With DFT-PBEsol, we obtain for the (010) surface of ZrMnP in Pnma (7.2 Å film) a density of electronic states g(E) within roughly 0.2 eV on either side of the Fermi level of 0.666 states/eV per atom, a spin polarisation in the vicinity of the Fermi level of -4.76 % and a maximum local spin moment of 2.941 μB.
With DFT-HSE06, we obtain for InY8Zn2(110) surface in C2/m (14.4 Å thick film) a density of electronic states g(E) within roughly 0.2 eV on either side of the Fermi level of 0.784 states/eV per atom.
With r²SCAN+rVV10, we obtain for CoCu3Ni(11-20) surface in R3m (5.0 Å thick film) a density of electronic states g(E) within roughly 0.2 eV on either side of the Fermi level of 0.562 states/eV per atom, a spin polarisation in the vicinity of the Fermi level of -35.15 % and a maximum local spin moment of 2.108 μB.
With DFT (LDA), we obtain for the (11-20) surface of AuAg3In in R3m (5.9 Å film) a density of electronic states g(E) within roughly 0.2 eV on either side of the Fermi level of 0.342 states/eV per atom.
With rMS-RPBEl, we obtain for the (010) surface of HfIn2 in Cmmm (20.2 Å film) a density of electronic states g(E) within roughly 0.2 eV on either side of the Fermi level of 0.379 states/eV per atom.
With DFT-HSE06, we obtain for the (100) surface of Sc2Au2Zn3 in C2/m (4.4 Å film) a density of electronic states g(E) within roughly 0.2 eV on either side of the Fermi level of 0.451 states/eV per atom.
Calculations on a (100) film of CaCo2Si2 (around 10 angstroms thick, outermost cobalt swapped out for nickel) with DFT-PBEsol yield a density of electronic states g(E) within roughly 0.2 eV on either side of the Fermi level of 0.618 states/eV per atom.
Calculations on BaGe2In4(001) surface in P4_2/mnm (8.9 Å thick film) with DFT-r2SCAN (remark: doubtful) yield a density of electronic states g(E) within roughly 0.2 eV on either side of the Fermi level of 0.471 states/eV per atom.
Calculations on Al3Sr2Zn(010) surface in Cm (11.7 Å thick film) with DFT-HSE06 yield a density of electronic states g(E) within roughly 0.2 eV on either side of the Fermi level of 0.479 states/eV per atom.
With DFT (LDA), we obtain for Mn2O6Pb(11-20) surface in P-31m (7.4 Å thick film) (remark: not the ground state) a density of electronic states g(E) within roughly 0.2 eV on either side of the Fermi level of 0.350 states/eV per atom, a spin polarisation in the vicinity of the Fermi level of -10.47 % and a maximum local spin moment of 2.447 μB.
With r²SCAN+D3(BJ), we obtain for the (11-20) surface of Sc2SnN in R-3m (6.5 Å film) a density of electronic states g(E) within roughly 0.2 eV on either side of the Fermi level of 0.590 states/eV per atom.
Calculations on La4RuIr in Cmmm with HISS+SOC yield a density of electronic states g(E) within roughly 0.2 eV on either side of the Fermi level of 0.524 states/eV per atom.
Calculations on the (110) surface of Ti3Se4 in C2/m (6.7 Å film) with optB88-vdW yield a density of electronic states g(E) within roughly 0.2 eV on either side of the Fermi level of 0.874 states/eV per atom.
With HSEsol, we obtain for BiPd8Pt2(100) surface in C2/m (20.7 Å thick film) a density of electronic states g(E) within roughly 0.2 eV on either side of the Fermi level of 0.675 states/eV per atom.
With DFT-r2SCAN, we obtain for the (001) surface of NbRh in Pmma (14.4 Å film) a density of electronic states g(E) within roughly 0.2 eV on either side of the Fermi level of 0.949 states/eV per atom.
Calculations on Pd2Pt7(0001) surface in P-31m (20.3 Å thick film) with DFT-r2SCAN yield a density of electronic states g(E) within roughly 0.2 eV on either side of the Fermi level of 1.880 states/eV per atom.
With DFT-HSE06, we obtain for Ge2Mn6P(10-10) surface in P-62m (5.5 Å thick film) a density of electronic states g(E) within roughly 0.2 eV on either side of the Fermi level of 0.410 states/eV per atom, a spin polarisation in the vicinity of the Fermi level of -51.15 % and a maximum local spin moment of 4.082 μB.
With BEEF-vdW, we obtain for the (001) surface of Rh2In5 in C2/m (14.3 Å film) a density of electronic states g(E) within roughly 0.2 eV on either side of the Fermi level of 0.470 states/eV per atom.
With HSE06+D3(BJ), we obtain for a sheet of STeTi in R-3m (1L) a density of electronic states g(E) within roughly 0.2 eV on either side of the Fermi level of 0.284 states/eV per atom.
Calculations on Ba2CuNi in R3m with DFT-HSE06 yield a density of electronic states g(E) within roughly 0.2 eV on either side of the Fermi level of 0.832 states/eV per atom and a ⟨vF⟩ of 3.619 10⁵ m/s.
With r²SCAN+D3(BJ), we obtain for C3Ta2Y2(001) surface in C2/m (10.9 Å thick film) a density of electronic states g(E) within roughly 0.2 eV on either side of the Fermi level of 0.421 states/eV per atom.
With DFT-HSE06, we obtain for GaNi2Pt(100) surface in I-4m2 (3.7 Å thick film) a density of electronic states g(E) within roughly 0.2 eV on either side of the Fermi level of 0.488 states/eV per atom.
With DFT-PBEsol, we obtain for FMnO3Sr2(100) surface in P4/nmm (5.7 Å thick film) (remark: not the ground state) a density of electronic states g(E) within roughly 0.2 eV on either side of the Fermi level of 0.127 states/eV per atom, a spin polarisation in the vicinity of the Fermi level of 100 % and a maximum local spin moment of 3.304 μB.
With r²SCAN+SOC, we obtain for AlLa2Si(010) surface in Amm2 (9.0 Å thick film) a density of electronic states g(E) within roughly 0.2 eV on either side of the Fermi level of 0.970 states/eV per atom.
With DFT-PBEsol, we obtain for C4MoTi3(11-20) surface in R-3m (7.6 Å thick film) a density of electronic states g(E) within roughly 0.2 eV on either side of the Fermi level of 0.380 states/eV per atom.
Calculations on Ti3Ru3Ni2Al2 in Amm2 with r²SCAN+rVV10 yield a density of electronic states g(E) within roughly 0.2 eV on either side of the Fermi level of 0.583 states/eV per atom.
With DFT-PBEsol, we obtain for Ba3CaSr2(100) surface in Cmmm (16.6 Å thick film) (remark: doubtful) a density of electronic states g(E) within roughly 0.2 eV on either side of the Fermi level of 1.311 states/eV per atom.
With DFT-HSE06, we obtain for a (110) film of CuNi2Sb (around 10 angstroms thick, outermost copper swapped out for silver) a density of electronic states g(E) within roughly 0.2 eV on either side of the Fermi level of 0.371 states/eV per atom.
With BLYP, we obtain for the (001) surface of CaLaSi2 in Cmcm (9.8 Å film) a density of electronic states g(E) within roughly 0.2 eV on either side of the Fermi level of 0.553 states/eV per atom.
With DFT (LDA), we obtain for a (010) film of MgNi2Zr (around 10 Å in thickness, indices relative to the ordered structure's axes) a density of electronic states g(E) within roughly 0.2 eV on either side of the Fermi level of 0.808 states/eV per atom.
Calculations on Al2Au7Cu(100) surface in I4/mmm (8.3 Å thick film) with DFT-HSE06 (remark: doubtful) yield a density of electronic states g(E) within roughly 0.2 eV on either side of the Fermi level of 0.331 states/eV per atom.
With DFT-r2SCAN, we obtain for the (001) surface of Co3PdNi in Cmcm (8.1 Å film) a density of electronic states g(E) within roughly 0.2 eV on either side of the Fermi level of 0.840 states/eV per atom, a spin polarisation in the vicinity of the Fermi level of -66.07 % and a maximum local spin moment of 2.134 μB.